First-principles data

[HSE12s] ε-Fe2N-type CW₂, uniaxial [0001] strain of -0.8%: calculated E_gap = 0.00 eV [experiment: unstrained CW2 (hexagonal): band gap 0 eV (a metal, no gap)]